DFT results

1. C on O's site near the interface of amorphous SiO₂ on amorphous InGaZnO₄ (model 2), distance from interface 1 into the amorphous InGaZnO₄: 4.0 Å: HSE06 (remark: one site in one model; a metastable level; the glass itself may hold the carrier; includes a wider rearrangement of the stack; an unsure charge correction; this method missed its lab check) transition level above valence band of amorphous InGaZnO4 (+3/+2) 1.72 eV
2. O vacancy with 2 N in place of 2 O beside it near the interface of amorphous Al₂O₃ on amorphous InGaZnO₄, distance from interface 1 into the amorphous InGaZnO₄: 1.5 Å: HISS (remark: one site in one model; the same calculation in HSE06 missed its lab check) transition level above valence band of amorphous InGaZnO4 (+3/+2) 1.79 eV